t-phase HfO2 (space group P42/nmc) with 6.25 cation% Sc and 3.12 cation% W (zero pressure, one Hf29Sc2WO64 SQS) was studied in DFT-PBEsol (remark: not checked against measurements), where its shortest edge of the pseudocubic cell equals 5.045 Å, its middle edge of the pseudocubic cell equals 5.045 Å and its longest edge of the pseudocubic cell equals 5.164 Å.
tetragonal (P42/nmc) Hf0.5Zr0.5O2 with Al on 12.5% of the cation sites and compensating vacancies on 3.12% of the O sites (stress-free, one quasi-random Hf14Zr14Al4O62 cell) was studied in DFT-PBEsol (remark: the same calculation in r2SCAN+rVV10 missed its lab check; the tetragonal cell is distorted, and is tetragonal only on average), where its mean static permittivity (at fixed strain) equals 26.2, its lowest principal static permittivity (at fixed strain) equals 21.9, its middle principal static permittivity (at fixed strain) equals 26.6 and its highest principal static permittivity (at fixed strain) equals 30.0.
Within transition-state theory on r²SCAN+rVV10, the reaction Mo(cht)(CO)3 → Mo(cht)(CO)2* + CO* (Mo(cht)(CO)3 = tricarbonyl(cycloheptatriene)molybdenum) at a full inhibitor layer of butanethiol (bound by BuSH → C4H9S* + ½ H2; 5.6 per nm²), less one molecule per cell, on pristine (100) surface of TiN (1.78 nm² periodic slab, gas held at 10 Pa) (remark: not checked against measurements; from a constrained structure, not a true saddle; the reference layer relaxed to a lower form; with estimated vibrations) is found to have a log10 of the prefactor of the reaction from the adsorbed state in s⁻¹ (250 °C) of 10.8 and a log10 of the rate constant of the reaction from the adsorbed state in s⁻¹ (250 °C) of -28.4.
Within dielectric-dependent range-separated hybrid r²SCAN, free-standing monolayer MoS2 (2H) under 2% biaxial compression (remark: such values missed their lab check) is found to have a valence band maximum relative to the vacuum level of -6.58 eV.
Within HSE06-D3(BJ)//r²SCAN+rVV10, the reaction Zn* + F* + HNMe2(g) → Zn(NMe2)* + HF(g) at a top Zn atom (originally bonded to 4 F and 1 O) on (10-10) surface of fluorinated wurtzite-type ZnO, 11.9 F atoms/nm² (1.34 nm² surface cell) (remark: not checked against measurements; the surface is metastable, as it has a lower form) is found to have a reaction energy of the ligand's uptake of 0.05 eV.
Within r²SCAN+rVV10, a C atom (bonded to 3 C and Pt) of intact adsorbed Pt(MeCp)Me3 on clean surface of InGaZnO4 in the amorphous phase (at a coverage of 0.86/nm²) (remark: one small patch, and a learned potential made the glass) is found to have a shortest bond length C-C of 1.41 Å, a longest bond length C-C of 1.49 Å, a bond length C-Pt of 2.37 Å and a height above the adsorbate-free surface's top heavy atom of 0.9 Å.
perovskite-structured SrSnO3 (monodomain Pnma phase, (110) film biaxially strained by -2%, pseudocubic setting with a ≤ b, fixed-strain response at 0 K) was studied in DFT (LDA) (remark: not checked against measurements), where its permittivity between fields of ±1 MV/cm (normal to the film) equals 15.4, its polarization induced by 1 MV/cm (normal to the film) equals 1.27 μC/cm² and its energy density stored at 1 MV/cm (normal to the film) equals 0.63 J/cm³.
Within r²SCAN+rVV10, vacancy-compensated La-doped Pca2₁ HfO2, La on 12.5% of cation sites and vacancies on 3.12% of O sites ((001) film, biaxial strain ε = -2%, one quasi-random cation arrangement in a Hf28La4O62 cell) (remark: the polar phase is strongly distorted) is found to have an effective coordination number of La of 7.4, a mean bond length of La of 2.422 Å, an effective coordination number of Hf of 6.5, a mean bond length of Hf of 2.113 Å, an effective coordination number of O of 3.2 and a mean bond length of O of 2.125 Å.
An O atom (neighbours In at 2.08 Å (which has 4 O), In at 2.09 Å (5 O), In at 2.63 Å (6 O); 3.28 Å from the defect) at an O vacancy (charge 0; the missing O was bonded to 3 In and 1 Ga; nearest metals In at 1.9 Å, In at 2.2 Å, In at 2.5 Å, Ga at 3.1 Å and Ga at 3.5 Å) in amorphous indium gallium oxide with an atomic In:Ga ratio of 3:1 (1 eV smearing, energy calibration from the experimental ZnO peak position) was studied in r²SCAN with a full core hole (remark: not checked against measurements; a learned potential made the glass; it may ionize in a larger cell; includes a lasting rearrangement of the glass), where its peak cross-section of the O K-edge absorption (1st of 2 peaks) equals 0.65 Mb and its peak cross-section of the O K-edge absorption (2nd of 2 peaks) equals 0.72 Mb.
Within DFT (r2SCAN), Zn on Ga's site next to a vacancy of Ga in wurtzite GaN in P63mc (in the lowest form on its migration path) (remark: the pair may not be bound; a rival form or path lies close; not checked against measurements) is found to have a lowest principal value of the elastic dipole (positive if it expands the crystal) (charge -4, Fermi level at the valence band top) of 5.8 eV, a middle principal value of the elastic dipole (positive if it expands the crystal) (charge -4, Fermi level at the valence band top) of 5.8 eV and a highest principal value of the elastic dipole (positive if it expands the crystal) (charge -4, Fermi level at the valence band top) of 15.5 eV.
the gas-phase ligand exchange SiCl(CH3)3 + AlH3 → SiH(CH3)3 + AlH2Cl was studied in PBE0-D3(BJ)//ωB97X-D3(BJ) (remark: not checked against measurements), where its reaction enthalpy at 298 K equals -48.0 kJ/mol.
dihafnium silicide (Hf2Si) in I4/mcm, #140 (0.2 at% Hf above stoichiometry) was studied in RPBE + transition-state theory with r²SCAN vibrations (remark: the same calculation in r2SCAN missed its lab check on diffusion in compounds; a lower path may exist), where its Arrhenius activation energy at 300 °C of the net-transport (not tracer) diffusivity of Si (in the basal plane) equals 5.44 eV, its log10 of the net-transport (not tracer) diffusivity of Si in cm²/s at 100 °C (in the basal plane) equals -74.7, its log10 of the net-transport (not tracer) diffusivity of Si in cm²/s at 300 °C (in the basal plane) equals -49.0 and its log10 of the net-transport (not tracer) diffusivity of Si in cm²/s at 400 °C (in the basal plane) equals -41.9.
La_Li in ferroelectric lithium tantalate was studied in DFT (r2SCAN), where its distance from the La atom to its nearest neighbour, O (charge +2) equals 2.26 Å and its displacement of the La atom from the lattice site (charge +2) equals 0.52 Å.
Within r²SCAN+rVV10, BCl3 adsorbate on the (101) surface of α-cristobalite SiO2 with a single silanol coverage of 4.9 per nm² (intact molecule, surface coverage 0.61 nm^-2) (remark: this method missed its lab check) is found to have an adsorption energy (negative if bound) of -0.68 eV.
Within r²SCAN+rVV10, the reaction Zr-O + H2O → Zr-OH + H-O of one molecule with one Zr-O bond in amorphous ZrO2 (at one 2.02 Å bond picked as typical, with the attacked Zr bonded to 7 O, and the leaving O to 3 Zr at angles of 107° and 145° to the bond, at the transition state) (remark: a learned potential made the glass; other bonds change too; the attacked bond doesn't fully break) is found to have a distance from the attacked Zr to the leaving O of 2.09 Å, a distance from the attacked Zr to the molecule's O of 2.93 Å, a distance from the molecule's O to the transferred H of 2.11 Å and a distance from the leaving O to the transferred H of 0.98 Å.
Within HSE06 on r²SCAN+rVV10 geometries, antipolar orthorhombic (Pbca) ZrO2 with Si on 3.12% of the cation sites and uncompensated vacancies on 3.12% of the O sites (stress-free, one quasi-random Zr31SiO62 cell) (remark: not checked against measurements) is found to have an energy relative to the polar Pca21 phase of -11.9 meV per formula unit.
OH⁻-induced splitting of Si(GeH3)3-GeH3 (SiGe model cluster) at its Si–Ge bond under aqueous conditions (3 additional explicit water molecules, 1 M etchant, associative mechanism) was studied in r²SCAN-D4/SMD//B3LYP-D4 (remark: this method missed its lab check; the change with temperature is unreliable; ωB97M-V's barriers for Ge and SiGe are far above those from measured etch rates), where its log10 of the Eyring rate per bond in s⁻¹ (80 °C, 1 mol/L of etchant) equals 2.2.
Within rev-vdW-DF2, the SiHOC(CH3)(CHC(CH3)(O)) adsorbate on Ru(10-15) (remark: a bond is so stretched that an adsorbate may be little more than its pieces; some starts fell apart, so it may be short-lived) is found to have a shortest bond from adsorbate C to surface Ru of 2.23 Å, a shortest bond from adsorbate O to surface Ru of 2.00 Å, a shortest bond from adsorbate Si to surface Ru of 2.41 Å, a shortest bond from adsorbate H to surface Ru of 1.71 Å, a longest C-C bond length within the adsorbate of 1.52 Å and a longest C-O bond length within the adsorbate of 1.47 Å.
Within PBE0-D3(BJ), the gas-phase reaction Al(C2H5)2(MeCp) → AlH(C2H5)(MeCp) + C2H4 (remark: the same calculation in ωB97M-V missed its lab check on main-group barriers) is found to have an activation enthalpy at 298 K (one step) of 153.9 kJ/mol and an activation entropy at 298 K and 1 bar (one step) of -9 J/(mol K).
the solution-phase equilibrium C7H4O3²⁻ + [Cu(H2O)6]²⁺ ⇌ [Cu(C7H4O3)(H2O)4]⁰ + 2 H2O (solvent: water) (ligand, in any protonation state: salicylate) was studied in ωB97M-V/C-PCM//B3LYP-D4 with no outer waters (remark: the same calculation in ωB97M-V/SMD missed its lab check), where its log10 of the binding constant at 25 °C equals 33.8.
Si-N bond scission by aqueous HCl in Si(NH2)3-NHSiH3 (a model cluster for Si3N4) (reactants plus 3 explicit H2O, preformed etchant complex conc. 1 M, associative mechanism) was studied in r²SCAN-D4/SMD//B3LYP-D4 (remark: this method missed its lab check), where its Gibbs energy of the reactant complex relative to the separated reactants (25 °C) equals -31.0 kJ/mol, its Gibbs energy of the first transition state relative to the separated reactants (Si-Cl forms, 25 °C) equals 37.6 kJ/mol, its Gibbs energy of the intermediate relative to the separated reactants (adduct, 25 °C) equals 29.3 kJ/mol, its Gibbs energy of the second transition state relative to the separated reactants (Si-N breaks, 25 °C) equals 38.4 kJ/mol and its Gibbs energy of the product complex relative to the separated reactants (25 °C) equals -40.7 kJ/mol.
Within one-shot HSE06 on r²SCAN+rVV10 orbitals and geometries, an unsupported (110) thin film of polar orthorhombic HfO2 (space group Pmn21) with a thickness of 5 metal-atom layers (planes indexed in a 3.4 × 5.1 × 3.8 Å lattice, strained by +3% along both in-plane axes, bare surfaces) (remark: not checked against measurements; the k-mesh can miss a band edge) is found to have an ionisation energy (mean of both faces) of 7.72 eV, an electron affinity (mean of both faces) of 2.58 eV and a computed band gap (counting any surface states) of 5.2 eV.
Within PBE0-D3(BJ)//ωB97X-D3(BJ), gaseous BH2(OH2) (name: aquadihydridoboron) (remark: not checked against measurements; the neutral has a lower form) is found to have a vertical ionization energy of 6.81 eV, an adiabatic ionization energy of 5.73 eV and an adiabatic electron affinity (the anion is in loosely held pieces) of 3.30 eV.
V_Al in aluminum nitride (AlN) (μ_tot(q = 0) = 3 μB, μ_tot(q = -1) = 2 μB) was studied in DFT (r2SCAN) (remark: this method missed its lab check), where its transition level above valence band (0/-1) equals 1.52 eV and its transition level below conduction band (0/-1) equals 3.39 eV.
Within r²SCAN-D4//ωB97X-D3(BJ), the exchange reaction RhCl3(g) + Si2H6(g) → RhHCl2(g) + SiH3SiH2Cl(g) (remark: not checked against measurements; a ground state's spin is unsure) is found to have an activation enthalpy at 298 K (from separated reactants, triplet path) of -78.8 kJ/mol.
Al-substituted rutile TiO2 (16-f.u. supercell, 2 Al_Ti, 1 oxygen vacancy) ((110) film with 50% of its lattice mismatch to RuO2 taken up as strain, most stable arrangement identified, monoclinic Cm, axes as in ideal rutile, taking a ≤ b) was studied in r²SCAN+rVV10 (remark: not checked against measurements; the rutile cell can't hold a distortion that may lower it; for one orientation of the dopants; the cell is polar, so this may be a frozen ferroelectric's response; undoped rutile TiO2 comes out much too soft; includes local shifts around the defects), where its ionic polarization from formal charges equals 13.8 μC/cm².
Mo(110) with adsorbed MoOCl3 was studied in r²SCAN+rVV10//rev-vdW-DF2 (remark: the same calculation in rev-vdW-DF2 missed its lab check on binding energies; some starts fell apart, so it may be short-lived), where its harmonic free energy of adsorption at 10 Pa (200 °C) equals -4.29 eV, its harmonic free energy of adsorption at 10 Pa (300 °C) equals -3.98 eV and its harmonic free energy of adsorption at 10 Pa (400 °C) equals -3.67 eV.
The extrinsic SF on (111) in gallium(III) arsenide (GaAs) in F-43m, #216 was studied in LDA on r²SCAN geometries, where its step in an electron's potential energy across the fault (going towards the cation face) equals -0.007 eV.
Within PBEsol ΔSCF on r²SCAN+rVV10 geometries, a surface Ni atom (bonded to 4 Si, and to Cl of the adsorbate; 0.1 Å above the adsorbate-free surface's top heavy atom) beside reacted BCl3 (split into BCl2 (on Ni and Si) and Cl (on Si)) on bare, unpassivated NiSi(010) (space group No. 62, Pnma setting, b shortest) (at a coverage of 0.89/nm²) (remark: its lab check passed, but had no case like this; the thin slab distorts; the surface is metastable, as it has a lower form; its calibration, in a metal, may not carry over; other products may be lower) is found to have a core-level Ni 2p3/2 binding energy (from the Fermi level, calibrated to one measured line) of 852.72 eV.
the gas-phase fragmentation of CoBr⁺ to Br⁺ and neutral Co was studied in ωB97M-V//ωB97X-D3(BJ) (remark: not checked against measurements; the double hybrid and the other functionals disagree; includes a large, rough spin-orbit shift), where its dissociation energy at 0 K equals 6.64 eV.
Y,Si-codoped polar orthorhombic (Pca2_1) ZrO2 with Y on 6.25% and Si on 3.12% of the cation sites and compensating vacancies on 1.56% of the O sites (zero pressure, single Zr29Y2SiO63 SQS realization, lowest switching path found with all atoms free to move independently, 32 f.u.) was studied in r²SCAN+rVV10 (remark: not checked against measurements; its saddle is one of uniform reversal), where its switching barrier equals 38.7 meV per formula unit.
Within PBEsol ΔSCF on r²SCAN+rVV10 geometries, a surface Si atom (bonded to H and 2 Si, and to Si of the adsorbate; 0.1 Å above the adsorbate-free surface's top heavy atom; one of 2 alike) beside reacted SiF2 (inserted into a surface Si-Si bond) on Si(100)-(2×1), with one H on each dimer atom (coverage 0.85 per nm²) (remark: its lab check passed, but had no case like this; other products may be lower) is found to have a core-level Si 2p3/2 binding energy (from the vacuum level of the adsorbate-free surface, calibrated to one measured line) of 104.19 eV and a core-level Si 2p3/2 binding-energy shift (relative to the substrate's own line) of 0.20 eV.